Simulation summary

At the r²SCAN+rVV10 level, orthorhombic Cu3 Li1 Ni2 (Pmma, orthorhombic) shows a theoretical density of 7.85 g/cm³, a ΔE vs. competing phases of 42 meV/atom, an atomization energy per atom of 3.93 eV per atom and a D(EF) of 0.62 per eV per atom.
At the r²SCAN level, HfFe (Pm-3m) shows a theoretical density of 12.66 g/cm³, a ΔE vs. competing phases of 61 meV/atom, an atomization energy per atom of 5.64 eV per atom and a D(EF) of 0.34 per eV per atom.
According to r²SCAN, tetragonal O2 Pb1 Zr2 (I4/mmm, tetragonal) has a theoretical density of 8.59 g/cm³, a ΔE vs. competing phases of 106 meV/atom, an atomization energy per atom of 6.24 eV per atom and a D(EF) of 0.48 per eV per atom.
Experiment gives S2 Zr1 (P-3m1) a cohesive energy of 5.98 eV per atom (heats of formation). Experiment gives S2 Zr1 (hexagonal, P-3m1) a density of 3.82 g/cm³ (298 K). At the r²SCAN level, cubic S2 Zr1 (Fd-3m, cubic) shows a theoretical density of 3.60 g/cm³, a ΔE vs. competing phases of 8 meV/atom and an atomization energy per atom of 5.65 eV per atom.
According to GGA-PBEsol, cubic Al1 Ce3 N1 (Pm-3m, cubic) has a theoretical density of 6.95 g/cm³, a ΔE vs. competing phases of 28 meV/atom and a D(EF) of 1.68 per eV per atom.
According to r²SCAN+rVV10, olivine LiCoAsO₄ has a theoretical density of 4.57 g/cm³, a ΔE vs. competing phases of 45 meV/atom and an atomization energy per atom of 4.64 eV per atom.
According to r²SCAN, Nb3AlC2 (P63/mmc) has a theoretical density of 6.79 g/cm³, an atomization energy per atom of 6.99 eV per atom and a D(EF) of 0.238 per eV per atom.
When BeSe (F-43m) is measured, the cohesive energy is 725 kJ/mol (heats of formation). When BeSe (sphalerite, F-43m) is measured, the density is 4.315 g/cm³. According to r²SCAN, B8 BeSe has a theoretical density of 4.92 g/cm³, a ΔE vs. competing phases of 565 meV/atom and an atomization energy per atom of 3.54 eV per atom.
Experimentally, CaAl2O4 (phase not stated) has a density of 2.981 g/cm³ (298 K, monoclinic). At the r²SCAN+rVV10 level, calcium ferrite-type CaAl₂O₄ shows a theoretical density of 4.01 g/cm³, a ΔE vs. competing phases of 21 meV/atom and an atomization energy per atom of 6.38 eV per atom.
At the r²SCAN level, orthorhombic C4 Hf1 Ta3 (Cmmm, orthorhombic) shows a theoretical density of 14.01 g/cm³, a ΔE vs. competing phases of -2 meV/atom, an atomization energy per atom of 8.40 eV per atom and a D(EF) of 0.29 per eV per atom.
At the GGA-PBEsol level, NaNiAsO4 (R-3) shows a theoretical density of 3.95 g/cm³ and a ΔE vs. competing phases of 74 meV/atom.
At the r²SCAN level, rhombohedral H1 N1 O2 P1 Rb1 (R-3, rhombohedral) shows a theoretical density of 3.16 g/cm³, a ΔE vs. competing phases of -39 meV/atom and an atomization energy per atom of 4.50 eV per atom.
At the r²SCAN+rVV10 level, rhombohedral ordered MgTe₀.₅Se₀.₅ (R3m, rhombohedral) shows a theoretical density of 3.59 g/cm³, a ΔE vs. competing phases of 37 meV/atom and an atomization energy per atom of 3.41 eV per atom.
According to r²SCAN, tetragonal Ir8 Ru1 (I4/mmm, tetragonal) has a theoretical density of 21.44 g/cm³, a ΔE vs. competing phases of -6 meV/atom, an atomization energy per atom of 7.04 eV per atom and a D(EF) of 0.72 per eV per atom.
At the r²SCAN level, monoclinic Pt1 Si24 Ta11 (C2, monoclinic) shows a theoretical density of 9.19 g/cm³, a ΔE vs. competing phases of 57 meV/atom, an atomization energy per atom of 6.10 eV per atom and a D(EF) of 0.24 per eV per atom.
According to r²SCAN+rVV10, rhombohedral Pb3 S4 Sb2 Te2 (R-3m, rhombohedral) has a theoretical density of 6.75 g/cm³, a ΔE vs. competing phases of 9 meV/atom and an atomization energy per atom of 3.38 eV per atom.
At the r²SCAN level, rhombohedral Ir1 Si64 (R-3m, rhombohedral) shows a theoretical density of 2.54 g/cm³, a ΔE vs. competing phases of 58 meV/atom, an atomization energy per atom of 4.67 eV per atom and a D(EF) of 0.14 per eV per atom.
At the r²SCAN+rVV10 level, monoclinic Cs1 Mg1 Tl11 (C2/m, monoclinic) shows a theoretical density of 10.11 g/cm³, a ΔE vs. competing phases of 20 meV/atom, an atomization energy per atom of 2.23 eV per atom and a D(EF) of 0.41 per eV per atom.
According to r²SCAN, Hg6Cd (P4/mmm) has a theoretical density of 11.51 g/cm³, an atomization energy per atom of 0.51 eV per atom and a D(EF) of 0.26 per eV per atom.
Measurements on Mg2SnS4 (Pnma) find a density of 3.237 g/cm³ (orthorhombic, single crystal, calculated from X-ray cell). According to r²SCAN, olivine-type Mg₂SnS₄ has a theoretical density of 3.22 g/cm³, a ΔE vs. competing phases of 10 meV/atom and an atomization energy per atom of 3.78 eV per atom.
At the r²SCAN level, tetragonal Ho1 Pt8 (I4/mmm, tetragonal) shows a theoretical density of 19.86 g/cm³, a ΔE vs. competing phases of 22 meV/atom and a D(EF) of 1.07 per eV per atom.
According to r²SCAN+rVV10, orthorhombic Al9 Ca3 Pd2 (Immm, orthorhombic) has a theoretical density of 3.57 g/cm³, an atomization energy per atom of 4.01 eV per atom and a D(EF) of 0.322 per eV per atom.
According to r²SCAN+rVV10, Ge2As2Se5 (P-3m1) has a theoretical density of 5.64 g/cm³, a ΔE vs. competing phases of 98 meV/atom and an atomization energy per atom of 3.21 eV per atom.
At the r²SCAN level, tetragonal Ga2 O6 Ra3 (I4/mmm, tetragonal) shows a theoretical density of 8.35 g/cm³, a ΔE vs. competing phases of 127 meV/atom and an atomization energy per atom of 4.85 eV per atom.
At the r²SCAN+U level, rhombohedral Ga1 Ni16 O48 Sn15 (R3, rhombohedral) shows a theoretical density of 6.68 g/cm³, a ΔE vs. competing phases of 64 meV/atom and a D(EF) of 0.16 per eV per atom.
When Pt3 Si1 (Pnma) is measured, the density is 17.19 g/cm³ (β, CFe3 type). At the r²SCAN level, orthorhombic Pt3 Si1 (Pnma, orthorhombic) shows a theoretical density of 17.16 g/cm³, a ΔE vs. competing phases of 72 meV/atom, an atomization energy per atom of 5.96 eV per atom and a D(EF) of 0.23 per eV per atom.
According to r²SCAN+rVV10, Hf3Se4 (P63/m) has a theoretical density of 8.42 g/cm³, a ΔE vs. competing phases of 62 meV/atom, an atomization energy per atom of 5.80 eV per atom and a D(EF) of 0.20 per eV per atom.
According to r²SCAN+rVV10, monoclinic Ag5 Cd5 Li2 (C2/m, monoclinic) has a theoretical density of 8.67 g/cm³, a ΔE vs. competing phases of 22 meV/atom, an atomization energy per atom of 2.27 eV per atom and a D(EF) of 0.26 per eV per atom.
At the r²SCAN+rVV10 level, orthorhombic Ba2 Bi1 Fe1 S5 (Pnma, orthorhombic) shows a theoretical density of 4.89 g/cm³, a ΔE vs. competing phases of -26 meV/atom and an atomization energy per atom of 4.49 eV per atom.
At the r²SCAN level, rhombohedral C1 Te1 Y2 (R-3m, rhombohedral) shows a theoretical density of 5.88 g/cm³, a ΔE vs. competing phases of 6 meV/atom, an atomization energy per atom of 5.62 eV per atom and a D(EF) of 0.08 per eV per atom.
According to r²SCAN, LuYO2(O2) (Cm) has a theoretical density of 7.26 g/cm³, a ΔE vs. competing phases of 17 meV/atom and an atomization energy per atom of 6.51 eV per atom.
According to r²SCAN, triclinic Co13 Fe2 (P-1, triclinic) has a theoretical density of 8.87 g/cm³, a ΔE vs. competing phases of 59 meV/atom, an atomization energy per atom of 4.72 eV per atom and a D(EF) of 0.66 per eV per atom.